Simulation summary

r2SCAN-D4/SMD//B3LYP-D4 gives the aqueous oxidation of the Ge-Ge bond of Ge(GeH3)2(OH)-GeH3 (a cluster model of germanium) by ClO⁻ (3 further explicit waters, etchant at 1 mol/L, an alternative to the lowest path found, multistep oxidation) (remark: this method missed its lab check; rough, as a constrained structure stands in for a saddle; only the oxidant's O transfer was searched, and its Cl transfer may be much faster; ωB97M-V's barriers for Ge and SiGe are far above those from measured etch rates) an effective activation Gibbs energy at 25 °C (maximum rise above the lowest preceding minimum, reactants included) of 56.6 kJ mol⁻¹.

ωB97M-V/SMD//B3LYP-D4 gives hydrolysis of the Mo–O bond in the MoO3 cluster model MoO2(OH)-OMoO2OH by H2O in aqueous solution (1 further explicit water, in pure water, hydrolysis) (remark: this method missed its lab check; the metal has fewer neighbors than in many solids, so may react far more easily than its film; the metal may hold too few waters; ωB97M-V's barriers on metals are below measured ones; forms with a further bridge, which can be much lower, were left out) an effective activation Gibbs energy at 25 °C (maximum rise above the lowest preceding minimum, reactants included) of 36.7 kJ mol⁻¹ and a log10 of the pseudo-first-order Eyring rate constant per bond in s⁻¹ at 25 °C in pure water of 6.4.

LC-ωPBE-D3(BJ)/SMD//B3LYP-D4 gives the aqueous cleavage of the Si-Si bond of SiH3-SiH3 (a cluster model of silicon) by water (6 further explicit waters, in pure water, associative path) (remark: this method missed its lab check) an effective activation Gibbs energy at 25 °C (maximum rise above the lowest preceding minimum, reactants included) of 130.4 kJ mol⁻¹ and a log10 of the pseudo-first-order Eyring rate constant per bond in s⁻¹ at 25 °C in pure water of -10.1.

LC-ωPBE-D3(BJ)/SMD//B3LYP-D4 predicts that Si-Si bond oxidation by H2O2 in water (silicon cluster model Si(SiH3)F2-SiH3) (microsolvated by 2 additional H2O, c(etchant) = 1 mol/L, oxidation in multiple steps) (remark: this method missed its lab check) has an effective activation Gibbs energy at 25 °C (maximum rise above the lowest preceding minimum, reactants included) of 76.2 kJ mol⁻¹ and a log10(k_Eyring/s⁻¹) per bond at 25 °C with 1 mol/L etchant of -0.6.

ωB97M-V/C-PCM//B3LYP-D4 predicts that hydrolysis of the Si–O bond in the SiO2 cluster model Si(OH)2F-OSi(OH)3 by H2O in aqueous solution (microsolvated by 4 additional waters, in pure water, associative channel, not the lowest located) (remark: this method missed its lab check) has an effective activation Gibbs energy at 25 °C (maximum rise above the lowest preceding minimum, reactants included) of 62.9 kJ mol⁻¹.

ωB97M-V/SMD//B3LYP-D4 predicts that the acidic hydrolysis of Si(SiH3)3–Cl (a cluster model for Si after halogen-based etching) at its Si–Cl bond by H3O⁺ in water (explicit solvation by 6 extra waters, 1 molar etchant, direct channel, not via an adduct) (remark: this method missed its lab check; probably too high, as the hydronium must stay beside the bond) has an effective activation Gibbs energy at 25 °C (maximum rise above the lowest preceding minimum, reactants included) of 47.4 kJ mol⁻¹, a log10(k_Eyring/s⁻¹) per bond at 25 °C with 1 mol/L etchant of 4.5 and a dilute-limit log k at 25 °C (k = second-order Eyring rate constant per bond in M⁻¹ s⁻¹) of 4.5.

LC-ωPBE-D3(BJ)/SMD//B3LYP-D4 gives the wet-etch scission of the Si-N bond in the silicon oxynitride cluster Si(OSiH3)(NH2)2-NHSiH3 by 2 × HF (associative mechanism, not the lowest pathway located, 3 additional explicit waters, preformed etchant complex at 1 mol/L) (remark: this method missed its lab check; ωB97M-V's Si-N barriers are far below those from measured etch rates) an effective activation Gibbs energy at 25 °C (maximum rise above the lowest preceding minimum, reactants included) of 58.9 kJ mol⁻¹.

ωB97M-V/C-PCM//B3LYP-D4 gives the aqueous cleavage of the Si-N bond of Si(OSi(OH)3)(OH)2-NHSiH3 (a cluster model of nitride with silica on it) by two HF (3 additional explicit water molecules, 1 M preassociated etchant, associative pathway) (remark: this method missed its lab check; ωB97M-V's Si-N barriers are far below those from measured etch rates) an effective activation Gibbs energy at 25 °C (maximum rise above the lowest preceding minimum, reactants included) of 29.2 kJ mol⁻¹ and a lg(k/s⁻¹) per bond from Eyring theory at 25 °C and c(preassociated etchant) = 1 mol/L of 7.7.

ωB97M-V/SMD//B3LYP-D4 predicts that the cleavage of the Mo–O bond by aqueous F⁻ in the MoO2(OH)-OMoO2OH cluster model of MoO3 (plus 6 explicit H2O, etchant conc. 1 M, route beginning with attachment of the incoming group to the metal) (remark: this method missed its lab check; rough, as its top isn't a saddle; the metal has fewer neighbors than in many solids, so may react far more easily than its film; the metal may hold too few waters; ωB97M-V's barriers on metals are below measured ones; forms with a further bridge, which can be much lower, were left out) has an effective activation Gibbs energy at 25 °C (maximum rise above the lowest preceding minimum, reactants included) of 43.0 kJ mol⁻¹ and a log10(k_Eyring/s⁻¹) per bond at 25 °C with 1 mol/L etchant of 5.3.

r2SCAN-D4/SMD//B3LYP-D4 gives AcOOH-mediated oxidation of the silicon model compound Si(OH)3–SiF3 at its Si–Si bond in water (microsolvated by 3 additional H2O, c(etchant) = 1 mol/L, oxidation in multiple steps) (remark: this method missed its lab check) an effective activation Gibbs energy at 25 °C (maximum rise above the lowest preceding minimum, reactants included) of 12.1 kJ mol⁻¹ and a log10(k_Eyring/s⁻¹) per bond at 25 °C with 1 mol/L etchant of 10.7.

PBE0-D3(BJ)/SMD//B3LYP-D4 predicts that the aqueous cleavage of the Si-O bond of SiH2(GeH3)-OH (a cluster model of SiGe) by water (3 further explicit waters, in pure water, associative path) (remark: this method missed its lab check) has an effective activation Gibbs energy at 25 °C (maximum rise above the lowest preceding minimum, reactants included) of 87.0 kJ mol⁻¹ and a log10 of the pseudo-first-order Eyring rate constant per bond in s⁻¹ at 25 °C in pure water of -2.5.

LC-ωPBE-D3(BJ)/SMD//B3LYP-D4 gives Si-Si bond oxidation by H2O2 in water (silicon cluster model Si(SiH3)(OH)2-SiH3) (4 additional explicit waters, etchant concentration 1 mol L⁻¹, via a stepwise oxidation mechanism, not the lowest route located) (remark: this method missed its lab check) an effective activation Gibbs energy at 25 °C (maximum rise above the lowest preceding minimum, reactants included) of 124.0 kJ mol⁻¹.

ωB97M-V/C-PCM//B3LYP-D4 gives the aqueous cleavage of the Si-Si bond of SiH(OH)-SiH2 in the ring SiH(OH)(SiH2)5 (a cluster model of amorphous silicon) by water (microsolvated by 3 additional waters, in pure water, associative channel, not the lowest located) (remark: this method missed its lab check; the vibrations don't confirm a saddle) an effective activation Gibbs energy at 25 °C (maximum rise above the lowest preceding minimum, reactants included) of 102.1 kJ mol⁻¹.

ωB97M-V/SMD//B3LYP-D4 gives the wet-etch step in which aqueous F⁻ together with NH4⁺ breaks the Ge-Si bond of Ge(OH)3-SiH3 (cluster model for SiGe) (associative mechanism, not the lowest pathway located, 3 additional explicit waters, preformed etchant complex at 1 mol/L) (remark: this method missed its lab check; ωB97M-V's barriers for Ge and SiGe are far above those from measured etch rates) an effective activation Gibbs energy at 25 °C (maximum rise above the lowest preceding minimum, reactants included) of 151.6 kJ mol⁻¹.

LC-ωPBE-D3(BJ)/SMD//B3LYP-D4 predicts that the aqueous cleavage of the Ge-H bond of GeH3-H by F⁻ with NH4⁺ (3 further explicit waters, etchant at 1 mol/L, its parts already together, direct path with no adduct) (remark: this method missed its lab check; ωB97M-V's barriers for Ge and SiGe are far above those from measured etch rates) has an effective activation Gibbs energy at 25 °C (maximum rise above the lowest preceding minimum, reactants included) of 155.0 kJ mol⁻¹ and a lg(k/s⁻¹) per bond from Eyring theory at 25 °C and c(preassociated etchant) = 1 mol/L of -14.4.

PBE0-D3(BJ)/SMD//B3LYP-D4 gives the HF-induced splitting of the Si–N bond in a water-solvated silicon nitride cluster (Si(NH2)2(OH)-NHSiH3) (6 additional explicit water molecules, 1 M etchant, associative pathway, not the lowest path found) (remark: this method missed its lab check; rough, as a constrained structure stands in for a saddle; ωB97M-V's Si-N barriers are far below those from measured etch rates) an effective activation Gibbs energy at 25 °C (maximum rise above the lowest preceding minimum, reactants included) of 44.6 kJ mol⁻¹.